Relaxed structures from a DFT study of Ni(tmeda)Cl2 adsorbed on Al/Ni-terminated NiAl(110) precovered with 3.0 CH3CH(CH2)CH3 per nm²

They can include metastable forms and reference structures, such as a clean host or a free molecule. Learned potentials proposed many of the starting structures, and made any amorphous part.

A slab (Al56C26Cl2H61N2Ni57, net moment 1.2 μB), relaxed in rev-vdW-DF2 with the first 56 atoms held:
204
Lattice="14.112 0 0 -4.704 11.6418 0 0 0 27.5" pbc="T T F"
Ni 0 0 6
Ni 7.056 0 6
Al 4.704 0.832 6
Al 11.76 0.832 6
Ni 2.352 1.663 6
Ni 9.408 1.663 6
Al 0 2.495 6
Al 7.056 2.495 6
Ni 4.704 3.326 6
Ni 11.76 3.326 6
Al 2.352 4.158 6
Al 9.408 4.158 6
Ni 0 4.989 6
Ni 7.056 4.989 6
Al -2.352 5.821 6
Al 4.704 5.821 6
Ni 2.352 6.652 6
Ni 9.408 6.652 6
Al 0 7.484 6
Al 7.056 7.484 6
Ni -2.352 8.316 6
Ni 4.704 8.316 6
Al 2.352 9.147 6
Al 9.408 9.147 6
Ni 0 9.979 6
Ni 7.056 9.979 6
Al -2.352 10.81 6
Al 4.704 10.81 6
Ni 3.528 0 8.037
Ni 10.584 0 8.037
Al 1.176 0.832 8.037
Al 8.232 0.832 8.037
Ni 5.88 1.663 8.037
Ni 12.936 1.663 8.037
Al 3.528 2.495 8.037
Al 10.584 2.495 8.037
Ni 1.176 3.326 8.037
Ni 8.232 3.326 8.037
Al -1.176 4.158 8.037
Al 5.88 4.158 8.037
Ni 3.528 4.989 8.037
Ni 10.584 4.989 8.037
Al 1.176 5.821 8.037
Al 8.232 5.821 8.037
Ni -1.176 6.652 8.037
Ni 5.88 6.652 8.037
Al 3.528 7.484 8.037
Al 10.584 7.484 8.037
Ni 1.176 8.316 8.037
Ni 8.232 8.316 8.037
Al -1.176 9.147 8.037
Al 5.88 9.147 8.037
Ni -3.528 9.979 8.037
Ni 3.528 9.979 8.037
Al 1.176 10.81 8.037
Al 8.232 10.81 8.037
Al 11.745 0.856 10.028
Ni 2.325 1.677 10.04
Ni 9.391 1.662 9.993
Al 7.045 2.49 10.009
Ni 4.695 3.339 10.009
Al 2.346 4.171 10.021
Ni -2.316 8.348 10.028
Ni 4.672 8.286 10.049
Al 9.39 9.158 10.046
Al -2.337 10.835 10.002
Al 4.675 10.805 10.05
Ni 0 0.009 10.094
Al 4.699 0.84 10.075
Al -0.009 2.511 10.065
Ni 11.767 3.364 10.087
Al 9.411 4.166 10.087
Ni -0.041 5.005 10.086
Ni 7.082 5.002 10.08
Al 4.706 5.808 10.053
Al 11.742 5.834 10.108
Ni 9.345 6.631 10.098
Ni 2.36 6.672 10.062
Al -0.026 7.478 10.059
Al 7.063 7.511 10.069
Al 2.368 9.161 10.059
Ni 7.076 10.022 10.051
Ni 2.306 11.617 10.135
Ni 0.015 9.988 10.165
Ni 3.447 0.006 11.935
Ni 10.572 0.006 11.925
Ni 5.905 1.735 11.945
Ni 12.899 1.658 11.934
Ni 1.212 3.35 11.935
Ni 8.156 3.257 11.928
Ni 5.885 6.653 11.946
Ni 1.175 8.313 11.882
Ni -3.454 10.053 11.871
Ni 3.515 4.965 11.966
Al 10.585 7.529 11.973
Ni 8.238 8.361 12.04
Al 5.875 9.151 12.027
Ni 3.549 9.98 12.031
Al 8.257 0.831 12.141
Al 10.544 2.46 12.111
Ni 10.559 4.997 12.069
Al 1.208 5.791 12.106
Ni -1.159 6.636 12.087
Al 3.545 2.5 12.151
Al 5.844 4.177 12.155
Al 3.555 7.432 12.248
Al 8.2 10.855 12.245
Al 1.157 0.887 12.349
Al -1.172 4.128 12.336
Al 8.188 5.845 12.332
Al -1.216 9.139 12.29
Al 1.144 10.891 12.419
H -0.951 6.798 13.933
H 8.545 8.582 13.885
H 10.259 5.088 14
C -1.126 7.918 14.034
C 3.242 8.502 14.002
H 3.331 9.626 13.955
C 8.402 9.706 13.974
C 9.174 5.395 14.113
H 2.198 8.343 14.335
H 8.287 3.447 14.417
H 10.853 7.979 14.415
H 9.379 10.032 14.372
C 0.796 11.006 14.448
H 5.773 1.515 14.467
H -0.189 8.245 14.521
H -0.302 10.905 14.489
H 11.373 0.295 14.57
H 9.25 6.364 14.642
H 6.351 9.558 14.604
Cl 1.194 1.026 14.731
Cl -1.187 3.694 14.732
H 3.976 5.885 14.684
H 5.231 8.024 14.722
H 8.048 0.432 14.835
H 6.506 5.22 14.787
H -2.4 10.276 14.863
C 8.505 4.348 15.029
C -2.318 8.094 14.999
C 7.307 9.906 15.039
H 1.206 10.133 14.987
C 4.197 8.017 15.115
C 5.891 0.663 15.172
C 7.094 11.371 15.416
C 3.879 6.59 15.527
H 2.63 4.057 15.611
C 7.179 4.865 15.586
C -2.335 9.482 15.621
H 12.746 0.226 15.677
C 7.338 0.651 15.653
H -2.274 6.02 15.717
H 10.359 3.466 15.787
H 0.765 5.589 15.797
H 2.845 6.539 15.894
H 3.904 0.983 16.008
H 7.555 7.957 15.983
H 7.623 1.621 16.087
Ni 0.166 2.53 16.127
C -2.339 7.044 16.11
H 4.437 9.961 16.09
C 9.436 3.926 16.172
H 6.65 4.079 16.151
H -1.415 9.647 16.209
H 7.353 5.714 16.271
H 4.551 6.255 16.334
C 4.114 8.939 16.334
C 7.614 9.023 16.255
H -3.196 9.588 16.298
H 6.393 11.459 16.264
C 4.948 0.925 16.355
H 2.774 11.519 16.424
H 8.637 9.207 16.623
C 2.568 3.841 16.686
H 10.848 7.129 16.707
H 3.073 8.994 16.695
H 2.893 2.806 16.84
H 8.943 3.202 16.841
H 9.722 4.803 16.777
H -1.489 7.217 16.791
H 5.205 1.868 16.87
C 0.695 5.376 16.872
H 5.018 0.105 17.092
N 1.168 4.008 17.136
H 6.914 9.204 17.086
H 3.241 4.523 17.239
H -0.357 5.449 17.167
H 4.738 8.564 17.162
H 9.212 11.184 17.276
H 1.291 6.119 17.436
H -3.187 11.62 17.477
H 12.19 1.108 17.827
C 0.514 0.084 17.907
N 0.146 1.511 17.948
C 12.884 1.646 18.482
H 12.584 2.7 18.506
H 2.118 1.846 18.563
C 1.041 3.716 18.578
C 1.116 2.222 18.814
H 0.071 4.113 18.914
H -4.207 11.288 18.925
H 1.83 4.237 19.157
H 12.821 1.223 19.506
H 0.932 1.987 19.881

A slab (Al56C26Cl2H61N2Ni57, net moment 0.7 μB), relaxed in rev-vdW-DF2 with the first 56 atoms held:
204
Lattice="14.112 0 0 -4.704 11.6418 0 0 0 27.5" pbc="T T F"
Ni 0 0 6
Ni 7.056 0 6
Al 4.704 0.832 6
Al 11.76 0.832 6
Ni 2.352 1.663 6
Ni 9.408 1.663 6
Al 0 2.495 6
Al 7.056 2.495 6
Ni 4.704 3.326 6
Ni 11.76 3.326 6
Al 2.352 4.158 6
Al 9.408 4.158 6
Ni 0 4.989 6
Ni 7.056 4.989 6
Al -2.352 5.821 6
Al 4.704 5.821 6
Ni 2.352 6.652 6
Ni 9.408 6.652 6
Al 0 7.484 6
Al 7.056 7.484 6
Ni -2.352 8.316 6
Ni 4.704 8.316 6
Al 2.352 9.147 6
Al 9.408 9.147 6
Ni 0 9.979 6
Ni 7.056 9.979 6
Al -2.352 10.81 6
Al 4.704 10.81 6
Ni 3.528 0 8.037
Ni 10.584 0 8.037
Al 1.176 0.832 8.037
Al 8.232 0.832 8.037
Ni 5.88 1.663 8.037
Ni 12.936 1.663 8.037
Al 3.528 2.495 8.037
Al 10.584 2.495 8.037
Ni 1.176 3.326 8.037
Ni 8.232 3.326 8.037
Al -1.176 4.158 8.037
Al 5.88 4.158 8.037
Ni 3.528 4.989 8.037
Ni 10.584 4.989 8.037
Al 1.176 5.821 8.037
Al 8.232 5.821 8.037
Ni -1.176 6.652 8.037
Ni 5.88 6.652 8.037
Al 3.528 7.484 8.037
Al 10.584 7.484 8.037
Ni 1.176 8.316 8.037
Ni 8.232 8.316 8.037
Al -1.176 9.147 8.037
Al 5.88 9.147 8.037
Ni -3.528 9.979 8.037
Ni 3.528 9.979 8.037
Al 1.176 10.81 8.037
Al 8.232 10.81 8.037
Ni -0.003 0.014 10.022
Ni 4.696 3.313 10.01
Al 4.706 5.812 10.027
Ni 2.354 6.656 10.039
Al -0.004 7.467 10.021
Ni -2.346 8.31 10.025
Ni 4.692 8.319 10.038
Al 9.412 9.15 10.024
Ni -0.01 9.975 10.044
Ni 7.033 10.022 10.038
Ni 2.356 11.612 10.03
Al 4.675 0.801 10.076
Al 11.735 0.83 10.063
Ni 2.368 1.648 10.083
Ni 9.398 1.679 10.083
Al 0.044 2.514 10.074
Al 7.057 2.499 10.062
Ni 11.77 3.326 10.068
Al 2.344 4.145 10.102
Al 9.43 4.164 10.149
Ni 0.024 4.967 10.079
Ni 7.08 4.984 10.14
Al -2.346 5.805 10.089
Ni 9.427 6.624 10.096
Al 7.066 7.489 10.062
Al 2.369 9.147 10.078
Al -2.336 10.813 10.088
Al 4.7 10.808 10.144
Ni 5.854 1.642 11.942
Ni 12.968 1.667 11.93
Ni 5.83 6.643 11.945
Ni 1.107 8.298 11.939
Ni 8.28 8.355 11.949
Ni 3.555 5.045 11.983
Ni -1.115 6.67 11.981
Ni -3.555 9.96 11.973
Al 1.159 0.814 12.098
Al 8.192 0.765 12.074
Al 3.557 2.52 12.116
Al 10.598 2.482 12.138
Ni 8.177 3.297 12.082
Al 10.615 7.498 12.128
Al -1.188 9.135 12.141
Al 5.906 9.149 12.092
Al 1.149 10.809 12.089
Al 8.248 10.806 12.115
Ni 10.652 0.077 12.182
Al -1.127 4.14 12.162
Al 5.807 4.153 12.155
Ni 10.72 4.999 12.225
Al 1.204 5.835 12.161
Al 8.265 5.84 12.219
Al 3.517 7.488 12.171
Ni 3.457 9.898 12.209
Ni 1.219 3.311 12.253
Ni -1.213 11.615 12.264
C 10.556 0.924 14.083
C 3.487 9.175 14.143
H 10.234 1.988 14.22
C 1.597 2.78 14.201
H -3.52 10.052 14.201
C 11.001 4.791 14.262
H 3.573 8.071 14.291
C -1.042 11.536 14.314
H 9.66 0.388 14.448
H 1.252 1.739 14.357
H 2.682 2.746 14.437
Cl 7.738 3.133 14.393
H -1.089 6.769 14.355
H 11.795 4.067 14.541
H 10.048 4.285 14.489
Cl 7.847 6.359 14.472
H 4.45 9.546 14.542
H 1.395 9.684 14.478
H 0.038 11.622 14.518
H 3.23 0.854 14.642
H 7.506 10.268 14.59
H 12.638 1.118 14.673
H 1.625 5.619 14.712
H 7.408 0.152 14.828
H 10.516 6.837 14.825
H -1.179 9.453 14.902
H -0.092 3.853 15.04
C 11.699 0.712 15.102
C 2.334 9.647 15.065
C 11.147 6.008 15.198
C -3.129 10.307 15.204
C -1.61 10.427 15.216
C 0.952 3.62 15.317
C -1.533 6.508 15.335
C 7.213 10.883 15.457
H -3.597 11.26 15.507
C 1.7 4.925 15.565
H 5.944 7.701 15.629
C 2.621 11.036 15.625
H 2.777 4.723 15.713
H 5.664 2.042 15.792
Ni 7.056 4.747 15.816
H -0.899 5.731 15.79
H 4.586 6.557 15.756
H 1.914 7.646 15.831
H -3.476 9.521 15.897
H 6.28 10.449 15.862
H -1.479 7.405 15.975
H 11.243 2.561 16.192
C 2.08 8.663 16.213
H 7.999 10.774 16.222
H 3.572 11.028 16.188
C 5.342 7.111 16.328
H 1.828 11.362 16.315
C 11.378 1.488 16.39
H 4.531 3.245 16.442
H 0.365 1.857 16.477
H 9.586 5.262 16.547
H 1.318 5.447 16.457
C 0.916 2.799 16.617
C 10.625 5.632 16.596
H 7.902 1.862 16.682
C 5.361 2.575 16.702
C -1.171 10.682 16.67
H 10.443 1.107 16.838
H 1.19 8.953 16.794
H -0.081 10.787 16.758
H 1.94 2.542 16.941
H 2.936 8.639 16.907
H 11.252 4.837 17.036
H 7.861 7.467 17.019
H 4.844 7.788 17.045
H -1.632 11.614 17.042
H 12.18 1.373 17.137
N 6.209 6.158 17.052
N 6.511 3.356 17.218
H 10.657 6.501 17.276
H -1.492 9.861 17.333
H 0.431 3.362 17.431
H 5.018 1.846 17.461
H 4.439 5.132 17.504
C 7.611 2.432 17.569
C 7.262 6.921 17.758
H 8.478 3.012 17.914
C 5.382 5.385 18.009
H 7.928 6.244 18.307
H 7.292 1.732 18.366
C 6.117 4.128 18.422
H 6.806 7.642 18.464
H 5.127 6.001 18.895
H 7.036 4.385 18.968
H 5.493 3.509 19.096

A slab (Al56C26Cl2H61N2Ni57, net moment 0.9 μB), relaxed in rev-vdW-DF2 with the first 56 atoms held:
204
Lattice="14.112 0 0 -4.704 11.6418 0 0 0 27.5" pbc="T T F"
Ni 0 0 6
Ni 7.056 0 6
Al 4.704 0.832 6
Al 11.76 0.832 6
Ni 2.352 1.663 6
Ni 9.408 1.663 6
Al 0 2.495 6
Al 7.056 2.495 6
Ni 4.704 3.326 6
Ni 11.76 3.326 6
Al 2.352 4.158 6
Al 9.408 4.158 6
Ni 0 4.989 6
Ni 7.056 4.989 6
Al -2.352 5.821 6
Al 4.704 5.821 6
Ni 2.352 6.652 6
Ni 9.408 6.652 6
Al 0 7.484 6
Al 7.056 7.484 6
Ni -2.352 8.316 6
Ni 4.704 8.316 6
Al 2.352 9.147 6
Al 9.408 9.147 6
Ni 0 9.979 6
Ni 7.056 9.979 6
Al -2.352 10.81 6
Al 4.704 10.81 6
Ni 3.528 0 8.037
Ni 10.584 0 8.037
Al 1.176 0.832 8.037
Al 8.232 0.832 8.037
Ni 5.88 1.663 8.037
Ni 12.936 1.663 8.037
Al 3.528 2.495 8.037
Al 10.584 2.495 8.037
Ni 1.176 3.326 8.037
Ni 8.232 3.326 8.037
Al -1.176 4.158 8.037
Al 5.88 4.158 8.037
Ni 3.528 4.989 8.037
Ni 10.584 4.989 8.037
Al 1.176 5.821 8.037
Al 8.232 5.821 8.037
Ni -1.176 6.652 8.037
Ni 5.88 6.652 8.037
Al 3.528 7.484 8.037
Al 10.584 7.484 8.037
Ni 1.176 8.316 8.037
Ni 8.232 8.316 8.037
Al -1.176 9.147 8.037
Al 5.88 9.147 8.037
Ni -3.528 9.979 8.037
Ni 3.528 9.979 8.037
Al 1.176 10.81 8.037
Al 8.232 10.81 8.037
Al 11.769 0.86 10.017
Ni 2.344 1.651 10.029
Ni 2.346 6.649 9.963
Ni 9.411 6.654 10.034
Al 7.062 7.485 10.017
Al 9.409 9.15 10.024
Al 2.375 9.152 10.032
Ni 7.08 0.001 10.113
Ni 14.103 0.002 10.067
Al 4.707 0.815 10.051
Ni 9.386 1.679 10.065
Al 0 2.5 10.099
Al 7.049 2.478 10.087
Ni 4.738 3.329 10.13
Ni 11.765 3.368 10.109
Al 2.337 4.131 10.054
Al 9.44 4.195 10.066
Ni -0.028 4.987 10.119
Ni 7.029 4.966 10.061
Al -2.357 5.842 10.118
Al 4.697 5.803 10.053
Al 0.001 7.48 10.054
Ni -2.323 8.323 10.115
Ni 4.723 8.33 10.069
Ni -0.025 9.941 10.062
Ni 7.03 9.983 10.085
Al -2.351 10.809 10.052
Al 4.69 10.798 10.065
Ni 10.599 0.055 11.885
Ni 8.256 3.414 11.929
Ni 3.512 4.926 11.944
Ni 5.903 6.686 11.909
Ni 1.279 8.301 11.916
Ni 8.219 8.311 11.949
Ni 5.838 1.588 12.003
Ni 12.886 1.62 11.997
Ni 3.515 9.923 12.028
Ni -3.541 9.959 11.958
Ni -1.167 11.597 11.992
Al 1.231 0.777 12.148
Al 3.521 2.42 12.115
Al 10.555 2.547 12.104
Ni 1.214 3.299 12.064
Al 1.267 5.824 12.081
Al 8.204 5.851 12.097
Ni -1.072 6.67 12.057
Al 3.536 7.391 12.091
Al 10.531 7.492 12.11
Al 1.156 10.747 12.103
Al 8.265 10.749 12.14
Al 8.254 0.833 12.241
Al -1.185 4.169 12.192
Ni 10.605 5.065 12.226
Al 5.906 9.118 12.271
Al -1.193 9.168 12.309
Al 5.889 4.207 12.405
H 6.264 1.665 13.855
H -1.023 6.832 13.885
H 3.842 10.036 13.875
C 7.378 1.517 13.991
C -0.994 7.962 14.001
C 4.935 9.751 13.988
C 10.376 5.929 14.118
Cl 12.639 0.791 14.241
H 7.742 2.541 14.199
H 10.484 7.041 14.21
Cl 0.193 3.579 14.301
H 4.222 4.52 14.269
H 1.086 8.522 14.308
H 5.403 10.689 14.33
C 5.294 4.247 14.377
H 9.319 5.803 14.412
H -1.937 8.165 14.542
H 11.041 3.245 14.682
H 4.759 7.706 14.671
H 5.304 3.221 14.784
H 6.059 6.19 14.851
C 0.202 8.271 14.932
H 7.154 8.368 14.914
H 7.945 4.511 15.003
H -1.802 5.406 14.96
H -3.396 10.28 14.997
H 2.806 11.238 15.007
C 4.999 8.695 15.112
H 2.83 3.112 15.197
H 0.884 6.216 15.17
H 8.961 10.063 15.16
H -0.391 10.355 15.16
C 7.533 0.666 15.275
H 9.717 0.908 15.258
C 11.249 5.348 15.253
C 5.923 5.226 15.372
H 3.102 1.38 15.469
Ni 0.249 1.565 15.458
C 10.933 3.89 15.567
C 6.415 8.647 15.685
C 9.892 10.196 15.721
H 5.412 0.68 15.784
C 0.591 7.072 15.8
H 2.955 9.018 15.802
C -0.124 9.489 15.792
H 9.903 3.79 15.935
C 7.296 4.771 15.853
C 8.866 0.989 15.952
C 2.923 2.342 15.97
H 6.684 9.644 16.067
C 3.973 8.961 16.218
C 6.38 0.904 16.256
H 8.847 2.022 16.331
H 11.614 3.498 16.341
H 4.006 5.806 16.259
H 7.795 5.559 16.441
H -0.252 6.751 16.435
H -2.766 7.234 16.374
H 10.049 9.313 16.371
H 0.727 9.774 16.429
H 7.216 3.876 16.491
H 1.382 4.379 16.522
C 11.065 6.182 16.532
H 1.442 7.316 16.457
H 6.498 7.933 16.519
H -0.982 9.267 16.451
N -4.294 11.428 16.535
H 6.36 1.953 16.593
H 3.782 2.584 16.623
C 4.998 5.445 16.576
H 4.185 9.912 16.73
H -2.208 11.319 16.652
H 9.056 0.326 16.81
N 1.671 2.299 16.756
H 7.733 11.318 16.812
H 10.013 6.157 16.863
H 3.988 8.161 16.974
H 6.482 0.264 17.149
H 4.855 4.497 17.121
C 1.415 3.638 17.327
H 5.419 6.172 17.291
C -3.047 11.555 17.322
H 11.685 5.786 17.354
C 8.64 11.354 17.425
H 0.447 3.636 17.847
C 1.791 1.32 17.861
H 2.216 3.914 18.039
H 13.288 0.603 18.064
H 8.689 10.448 18.061
H -3.026 10.816 18.148
H 2.76 1.445 18.384
H 0.995 1.537 18.588

A slab (Al56C26Cl2H61N2Ni57), relaxed in rev-vdW-DF2 with the first 56 atoms held:
204
Lattice="14.112 0 0 -4.704 11.6418 0 0 0 27.5" pbc="T T F"
Ni 0 0 6
Ni 7.056 0 6
Al 4.704 0.832 6
Al 11.76 0.832 6
Ni 2.352 1.663 6
Ni 9.408 1.663 6
Al 0 2.495 6
Al 7.056 2.495 6
Ni 4.704 3.326 6
Ni 11.76 3.326 6
Al 2.352 4.158 6
Al 9.408 4.158 6
Ni 0 4.989 6
Ni 7.056 4.989 6
Al -2.352 5.821 6
Al 4.704 5.821 6
Ni 2.352 6.652 6
Ni 9.408 6.652 6
Al 0 7.484 6
Al 7.056 7.484 6
Ni -2.352 8.316 6
Ni 4.704 8.316 6
Al 2.352 9.147 6
Al 9.408 9.147 6
Ni 0 9.979 6
Ni 7.056 9.979 6
Al -2.352 10.81 6
Al 4.704 10.81 6
Ni 3.528 0 8.037
Ni 10.584 0 8.037
Al 1.176 0.832 8.037
Al 8.232 0.832 8.037
Ni 5.88 1.663 8.037
Ni 12.936 1.663 8.037
Al 3.528 2.495 8.037
Al 10.584 2.495 8.037
Ni 1.176 3.326 8.037
Ni 8.232 3.326 8.037
Al -1.176 4.158 8.037
Al 5.88 4.158 8.037
Ni 3.528 4.989 8.037
Ni 10.584 4.989 8.037
Al 1.176 5.821 8.037
Al 8.232 5.821 8.037
Ni -1.176 6.652 8.037
Ni 5.88 6.652 8.037
Al 3.528 7.484 8.037
Al 10.584 7.484 8.037
Ni 1.176 8.316 8.037
Ni 8.232 8.316 8.037
Al -1.176 9.147 8.037
Al 5.88 9.147 8.037
Ni -3.528 9.979 8.037
Ni 3.528 9.979 8.037
Al 1.176 10.81 8.037
Al 8.232 10.81 8.037
Ni 2.322 1.682 10.012
Ni 9.399 1.672 10.003
Al 7.046 2.495 10.013
Ni 4.692 3.34 10.015
Ni 11.754 3.36 10.05
Al 2.329 4.155 10.044
Ni -0.041 5.01 10.048
Al 4.709 5.806 10.049
Ni 4.679 8.294 10.033
Ni -2.314 8.35 10.038
Al 9.389 9.161 10.047
Al -2.341 10.837 10.007
Ni 14.091 0.005 10.073
Al 4.69 0.839 10.088
Al 11.756 0.867 10.056
Al -0.017 2.512 10.06
Al 9.413 4.177 10.099
Ni 7.082 5.01 10.084
Al 11.741 5.838 10.119
Ni 9.349 6.64 10.099
Ni 2.359 6.661 10.051
Al -0.012 7.493 10.095
Al 7.066 7.519 10.074
Al 2.36 9.157 10.052
Ni 7.074 10.03 10.063
Al 4.678 10.815 10.053
Ni 2.305 11.619 10.137
Ni 0.018 9.987 10.212
Ni 10.573 0.014 11.936
Ni 5.905 1.765 11.949
Ni 8.162 3.259 11.938
Ni 1.249 8.308 11.946
Ni -3.477 10.05 11.882
Ni 3.421 0.009 11.956
Ni 12.923 1.691 11.996
Ni 1.156 3.329 11.99
Ni 3.51 4.964 11.957
Ni 5.884 6.662 11.952
Al 10.582 7.537 11.987
Ni 8.241 8.381 12.05
Al 5.863 9.157 12.04
Ni 3.537 9.989 12.022
Al 8.259 0.836 12.141
Al 10.571 2.472 12.132
Ni 10.544 5.011 12.112
Al 1.187 5.773 12.087
Ni -1.164 6.649 12.112
Al 1.147 0.873 12.189
Al 3.511 2.497 12.155
Al -1.199 4.153 12.186
Al 5.841 4.195 12.171
Al 3.578 7.424 12.182
Al 8.182 5.855 12.327
Al -1.218 9.154 12.292
Al 8.199 10.871 12.302
Al 1.135 10.916 12.393
C 2.97 8.521 13.855
H 8.495 8.525 13.884
H 3.218 9.62 13.909
H 10.326 5.154 13.972
H -0.887 6.886 13.951
C -1.119 7.996 14.046
C 8.311 9.643 14.003
C 9.217 5.383 14.077
H 1.886 8.49 14.097
H 8.34 3.415 14.313
H 5.806 1.586 14.394
H -0.371 11.041 14.422
C 0.734 11.089 14.4
H 3.248 5.77 14.521
H 10.862 7.937 14.453
H -0.2 8.363 14.538
H 6.206 9.567 14.533
H 9.266 9.966 14.456
H 9.244 6.34 14.633
H 4.784 7.694 14.749
H 11.604 0.299 14.8
H 8.029 0.424 14.804
H -2.534 10.284 14.887
H 1.006 3.713 14.959
C 8.623 4.269 14.967
H 6.615 5.146 14.977
C 3.724 7.841 15.04
C -2.308 8.111 15.022
C 7.174 9.782 15.036
H 1.085 10.21 14.968
C 5.872 0.738 15.115
H 10.545 3.344 15.437
C 3.13 6.477 15.362
H 1.939 2.275 15.476
C 7.311 0.663 15.613
H 2.048 6.571 15.568
C 7.089 11.2 15.595
C 7.36 4.744 15.686
H -2.174 6.031 15.675
C -2.409 9.499 15.652
C 1.657 3.299 15.753
H 7.309 7.73 15.761
H 3.887 1.141 15.921
H 2.562 3.903 15.862
C 9.668 3.758 15.966
H 7.621 1.616 16.065
C -2.226 7.041 16.113
H 4.159 9.714 16.086
H 8.042 11.462 16.084
H -0.023 1.588 16.212
H 6.881 3.927 16.248
H 3.608 6.03 16.247
C 7.353 8.756 16.158
H -1.499 9.733 16.23
C 4.926 1.05 16.277
C 3.683 8.741 16.279
H -3.267 9.543 16.341
H 6.285 11.285 16.344
H -1.092 2.992 16.369
H 7.601 5.544 16.405
H 2.705 11.52 16.38
H 9.258 2.966 16.613
H 10.015 4.579 16.615
H -0.048 5.102 16.581
H 2.641 8.93 16.585
H 8.334 8.888 16.647
H -1.325 7.198 16.729
H 5.181 1.989 16.79
H 11.009 7.079 16.78
C -0.288 2.425 16.873
H 6.574 8.855 16.93
H 4.948 0.244 17.031
N 0.926 3.271 17.046
H 4.199 8.26 17.125
H 0.917 0.002 17.276
C 0.531 4.656 17.409
H 1.439 5.238 17.601
H 12.558 1.211 18.158
C -0.717 1.929 18.229
Cl 3.59 3.92 18.219
H -0.082 4.647 18.319
C -3.996 11.584 18.351
Ni 2.019 2.457 18.493
H 9.234 10.938 18.52
N 0.457 1.299 18.898
H -1.048 2.765 18.862
H -3.115 11.171 18.854
Cl 3.268 1.348 19.855
C 0.163 1.183 20.349
H 13.349 0.597 20.491
H 1.006 0.694 20.845
H 0.034 2.186 20.773
